1. dissociation of adsorbed HF into adsorbed F and H on Al-terminated Al3Ta(110): RPBE//rev-vdW-DF2 (remark: not checked against measurements) reaction energy for separately adsorbed reactants and products -1.12 eV
2. oxygen vacancy near the a-Al2O3/a-InGaZnO4 interface, site in the amorphous Al2O3 film, 0.6 Å off interface 1, CN = 3 (Al): r²SCAN (remark: one site in one model; shallow levels aren't counted; a lower structure may be missing) thermodynamically stable charge state for all Fermi levels in the gap of amorphous InGaZnO4 2 e
3. alpha-Ga2O3, point defect Ni_{Ga}: DD-RSH-CAM (remark: this method missed its lab check on levels) emission linewidth at 300 K for electron capture by the 0 charge state 0.69 eV
4. O vacancy with added 2 H near the interface of HfO2 on Si(001), 0.3 Å into the amorphous HfO2 from interface 1, the upper (001) face of Si against HfO2: HSE (remark: one site in one model) net spin magnetic moment in charge state +1 1 μ_B, maximum on-site spin moment from Hirshfeld partitioning, on Si, charge state +1 0.44 μ_B
5. a free-standing (101) film of 6 cation layers cut from tetragonal (P42/nmc) ZrO2, indexed on a 3.6 × 3.6 × 5.2 Å cell, 1×2 cell, bare, doped with 2 Y for Zr and 1 O vacancy per 91 Å² cell, dopants in the outermost cation layer: r²SCAN on r²SCAN+rVV10 geometries (remark: not checked against measurements) energy of solution of cubic bixbyite Y2O3 with formation of monoclinic ZrO2 -0.837 eV per Y, doping-induced change in the vacuum level difference (dopant-side surface minus opposite surface) -0.40 eV
6. polar o-ZrO2 with 6.25% of the cations replaced by Si, (001) film, equibiaxial strain -2%, one SQS realization, cell contents Zr30Si2O64: GGA-PBEsol (remark: not checked against measurements) cell length a 5.184 Å, cell length b 4.938 Å, c-axis lattice parameter 5.101 Å
7. 4H-SiC, point defect In_{C}, 4H, C(h) site, charge state +2, 3 unpaired electrons, free-carrier scattering neglected, defect concentration 1×10²⁰ cm⁻³, directionally averaged: r²SCAN + T-matrix and Boltzmann transport (remark: this method missed its lab check on dopants that give free carriers; the defect's scattering is probably a little low; leaves out scattering by the defect's spin or reorientation) lattice thermal conductivity κL at 200 K 201 W/(m K), lattice thermal conductivity κL at 400 K 115 W/(m K), lattice thermal conductivity κL at 600 K 84.7 W/(m K)
8. brookite TiO2 with 1 Al for Ti and 1 V for Ti in 16 formula units, lowest arrangement found, stress-free: HSE06 on r²SCAN+rVV10 geometries (remark: the same calculation in r2SCAN+rVV10 missed its lab check; these methods wrongly put other TiO2 phases below rutile; the brookite cell's phonons weren't tested) ΔE_tot w.r.t. the rutile-type phase -35.0 meV per formula unit